{"compound": "Pd2HfSb", "space_group": "P4/mmm, No. 123", "method": "r2SCAN", "optical reflectivity R at 450 nm [%]": 48, "optical reflectivity R at 550 nm [%]": 56, "optical reflectivity R at 633 nm [%]": 57, "optical reflectivity R at 650 nm [%]": 56}
{"compound": "NiRuAl2", "space_group": "P4/mmm", "method": "r2SCAN", "optical reflectivity R at 450 nm [%]": 45, "optical reflectivity R at 550 nm [%]": 53, "optical reflectivity R at 633 nm [%]": 56, "optical reflectivity R at 650 nm [%]": 55}
{"compound": "V2Co9Pd", "space_group": "P4/mmm, No. 123", "method": "r2SCAN", "optical reflectivity R at 450 nm [%]": 63, "optical reflectivity R at 550 nm [%]": 64, "optical reflectivity R at 633 nm [%]": 66, "optical reflectivity R at 650 nm [%]": 66}
{"compound": "Y2ZnSnGe", "space_group": "Pmmn, No. 59", "method": "r2SCAN", "optical reflectivity R at 450 nm [%]": 44, "optical reflectivity R at 550 nm [%]": 51, "optical reflectivity R at 633 nm [%]": 52, "optical reflectivity R at 650 nm [%]": 53}
{"compound": "Ni2Cu3Zn2", "space_group": "P-1", "method": "r2SCAN", "optical reflectivity R at 450 nm [%]": 58, "optical reflectivity R at 550 nm [%]": 60, "optical reflectivity R at 633 nm [%]": 63, "optical reflectivity R at 650 nm [%]": 63}
{"compound": "Ti3NbC2As2", "space_group": "P3m1, No. 156", "method": "r2SCAN", "optical reflectivity R at 450 nm [%]": 46, "optical reflectivity R at 550 nm [%]": 46, "optical reflectivity R at 633 nm [%]": 48, "optical reflectivity R at 650 nm [%]": 49}
{"compound": "La2Pd3AuAl4", "space_group": "P-4m2, No. 115", "method": "r2SCAN", "optical reflectivity R at 450 nm [%]": 53, "optical reflectivity R at 550 nm [%]": 58, "optical reflectivity R at 633 nm [%]": 65, "optical reflectivity R at 650 nm [%]": 65}
{"compound": "Ba2Cu2Zn3", "space_group": "C2/m, No. 12", "method": "r2SCAN", "optical reflectivity R at 450 nm [%]": 54, "optical reflectivity R at 550 nm [%]": 57, "optical reflectivity R at 633 nm [%]": 60, "optical reflectivity R at 650 nm [%]": 61}
{"compound": "Y2Pd3Ga5", "space_group": "Ibam, No. 72", "method": "r2SCAN", "optical reflectivity R at 450 nm [%]": 43, "optical reflectivity R at 550 nm [%]": 47, "optical reflectivity R at 633 nm [%]": 56, "optical reflectivity R at 650 nm [%]": 56}
{"compound": "AgSnSe", "space_group": "P21/c, No. 14", "method": "r2SCAN+rVV10", "optical reflectivity R at 450 nm [%]": 44, "optical reflectivity R at 550 nm [%]": 42, "optical reflectivity R at 633 nm [%]": 42, "optical reflectivity R at 650 nm [%]": 42}
{"compound": "CaRuBN", "space_group": "P4/nmm, No. 129", "method": "r2SCAN", "optical reflectivity R at 450 nm [%]": 53, "optical reflectivity R at 550 nm [%]": 48, "optical reflectivity R at 633 nm [%]": 59, "optical reflectivity R at 650 nm [%]": 60}
{"compound": "V6C3N", "space_group": "R3, No. 146", "method": "r2SCAN", "optical reflectivity R at 450 nm [%]": 56, "optical reflectivity R at 550 nm [%]": 58, "optical reflectivity R at 633 nm [%]": 58, "optical reflectivity R at 650 nm [%]": 58}
{"compound": "Sc5Rh4Ag", "space_group": "P4/mmm, No. 123", "method": "r2SCAN", "optical reflectivity R at 450 nm [%]": 30, "optical reflectivity R at 550 nm [%]": 42, "optical reflectivity R at 633 nm [%]": 59, "optical reflectivity R at 650 nm [%]": 60}
{"compound": "CaMnPdAs2", "space_group": "I-4m2, No. 119", "method": "r2SCAN", "optical reflectivity R at 450 nm [%]": 39, "optical reflectivity R at 550 nm [%]": 38, "optical reflectivity R at 633 nm [%]": 42, "optical reflectivity R at 650 nm [%]": 43}
{"compound": "Y2Rh6B", "space_group": "Fm-3m, No. 225", "method": "r2SCAN", "optical reflectivity R at 450 nm [%]": 56, "optical reflectivity R at 550 nm [%]": 49, "optical reflectivity R at 633 nm [%]": 41, "optical reflectivity R at 650 nm [%]": 47}
{"compound": "Ta2OsB2", "space_group": "P4/mnc, No. 128", "method": "r2SCAN", "optical reflectivity R at 450 nm [%]": 47, "optical reflectivity R at 550 nm [%]": 51, "optical reflectivity R at 633 nm [%]": 50, "optical reflectivity R at 650 nm [%]": 51}